Simulation summary

orthorhombic LiO4PRb2 (space group Cmc21, orthorhombic) was studied in HSE06, where its theoretical minimum direct band gap equals 6.38 eV.
trigonal C2NTh3 (space group P-3m1, trigonal) was studied in linear response in PBEsol, where its EPC constant λ equals 0.77.
tetragonal FePSr (space group P4/nmm, tetragonal) was studied in r2SCAN+rVV10, where its magnetization M equals 0.00 μB per atom.
Experimentally, MnTe (P63/mmc) has a hole mass of 0.3 m_e (hexagonal, single crystal, 6e+18 carriers per cm³, 100 K, p-type, from thermopower and resistivity). Within r2SCAN+rVV10, averaged at 300 K, alpha-MnTe (space group P63/mmc, hexagonal) is found to have a direction-averaged hole mass of 0.27 m0.
rhombohedral CsF3Tl (space group R-3, rhombohedral) was studied in r²SCAN, where its magnetization M equals 0.00 μB per atom.
monoclinic NbO5PdSb (space group Pm, monoclinic) was studied in perturbation theory for the dielectric response (r2SCAN), where its electronic dielectric constant used for the polaron calculation equals 6.78.
anti-Ruddlesden-Popper Ca4OSb2 (space group I4/mmm, tetragonal) was studied in r²SCAN, where its D_calc equals 3.90 g cm⁻³ and its atomization energy per atom equals 4.18 eV per atom.
KPb (space group R-3m) was studied in r2SCAN+rVV10, where its theoretical band gap equals 0.00 eV.